At the PBEsol level, cubic Mg3Sr (Fm-3m, #225) (remark: without LO-TO splitting) shows a highest zone-center phonon of 203 cm⁻¹.
According to GFN1-xTB (tight binding), tetragonal Al5P4Sb (I-4m2, #119) has a shear modulus (Hill average) of 23.23 GPa, a Young's modulus (Hill average) of 62.86 GPa, an elastic constant C11 of 123.3 GPa, an elastic constant C12 of 33.91 GPa, an elastic constant C13 of 56.16 GPa and an elastic constant C33 of 101.8 GPa.
According to PET-MAD-S 1.6+D3(BJ) (machine-learned potential), rhombohedral AlInMgO4 (R3m, #160) (remark: without LO-TO splitting) has a highest zone-center phonon of 720 cm⁻¹.
According to AM05, tetragonal BaP2 (I4_1/amd, #141) has a computed band gap of 0.00 eV.
According to HSE06, Ag2GeSiS4 (Fmm2) has a computed smallest direct gap of 2.068 eV.
According to r2SCAN, tetragonal ScYZr (I4mm, #107) has a density of states within about 0.2 eV of the Fermi level of 1.583 states/eV per atom, a mean Fermi velocity of 2.213 10⁵ m/s, a Drude plasma energy (mean over directions) of 3.350 eV, a Drude plasma energy (in the basal plane) of 3.658 eV, a Drude plasma energy (along c) of 2.627 eV and a resistivity times mean free path, ρλ (mean over directions) of 11.32 10⁻¹⁶ Ω m².
At the HSE06 level, orthorhombic Au3Si (Pmm2, #25) shows a volume of 17.5 Å³ per atom.
According to PET-OMAD-S (machine-learned potential), LaMo2Ge2C (P4/mmm) has a bulk modulus of 142 GPa.
According to LDA, Ta2O5 (Cmmm) has a computed band gap of 2.12 eV. As measured, Ta2O5 (phase not stated) has a band gap of 4.0 eV.
According to r2SCAN, monoclinic Ga3S2SbSe4 (Cm, #8) has a volume of 26.4 Å³ per atom.
According to r2SCAN, monoclinic Ag2LiO6Pd3 (P2/m, #10) has a mean distance from the Li site to its 4 nearest neighbours of 1.992 Å.
According to HSE06, tetragonal Mg3Rh4Ti (P4/mmm, #123) has a volume of 14.5 Å³ per atom.
According to r2SCAN, trigonal Ga4In2PSb5 (P3m1, #156) (-1.2% biaxial strain in the (11-20) plane) has an energy relative to the unstrained cell of 2.715 meV/atom and a mean in-plane stress, positive in tension of -1.304 GPa.
At the SevenNet-l3i5 (machine-learned potential) level, rhombohedral Al9LaY2 (R-3m, #166) shows a lowest optical phonon at the zone centre (negative if imaginary) of 59.49 cm⁻¹.
At the r2SCAN level, InSeO3F (P21/m) shows a computed smallest direct gap of 4.131 eV.
According to PBEsol+U+SOC, rhombohedral GdRbS2 (R-3m, #166) has a magnetic moment of 1.74 μB per atom.
According to PET-OMat-S (machine-learned potential), CsLaIn2Br6 (R3) has a volume of 44.7 Å³ per atom.
At the MACE-MPA-0 (machine-learned potential) level, tetragonal BaPRu (P4/nmm, #129) shows an elastic constant C44 of 2.65 GPa and a Poisson's ratio (Hill average) of 0.290.
At the PBEsol level, monoclinic Cu3Sn2 (C2/m, #12) shows a mean distance to the nearest neighbour of 2.551 Å, a lattice constant a of 8.460 Å, a lattice constant b of 3.411 Å, a lattice constant c of 6.489 Å, a β of the conventional cell of 118.0 ° and a mean distance from the Sn site to its 12 nearest neighbours of 2.921 Å.
According to rVV10, monoclinic F8OW2 (C2/m, #12) (+3.6% biaxial strain in the (001) plane, other dimensions held) has a density of states within about 0.4 eV of the Fermi level of 0.491 states/eV per atom, an energy relative to the unstrained cell of 2.898 meV/atom and a mean in-plane stress, positive in tension of 0.711 GPa.
According to MACE-MPA-0 (machine-learned potential), YTaN2O (Pmc21) has a lowest optical phonon at the zone centre (negative if imaginary) of 81.01 cm⁻¹.
At the DD-r²SCANH level, tetragonal NaO4RbSe (I-4, #82) shows a computed smallest direct gap of 9.069 eV.
At the rev-vdW-DF2 level, cubic CuF6In2Mn (Fm-3m, #225) (remark: doubtful: it includes the strain energy of another functional's geometry) shows a formation energy of -1.95 eV per atom.
According to PBEsol+D3(BJ), tetragonal LiRbTe (P4/nmm, #129) has a volume of 29.4 Å³ per atom.